DFT results

## Cr2Fe3Al3 (Immm)
DFT (r2SCAN) results
density: 5.96 g/cc

## Sb2Te3 (Fdd2)
r2SCAN+rVV10 results
density: 6.22 g/cc
measured: Sb2Te3 (R-3m): density = 6.44 g/cm³ (298 K)

## SmZn3P3 (P63/mmc)
DFT (r2SCAN) results
density: 5.29 g/cc

## La2Pd3Al4Ge (P-4m2)
DFT (r2SCAN) results
density: 6.50 g/cc

## CuCr2WO8 (Cmmm)
r2SCAN+U results
density: 6.55 g/cc

## Ca2AgGa3Ge4 (P-4m2)
DFT (r2SCAN) results
density: 5.50 g/cc

## MgMnAlS4 (Imma)
DFT (r2SCAN) results
remark: elastically unstable
density: 2.91 g/cc

## strontium bismuth tantalate (SrBi2Ta2O9) (Cmc21)
r2SCAN+rVV10 results
density: 7.35 g/cc
measured: density = 8.801 g/cm³ (from XRD lattice parameters)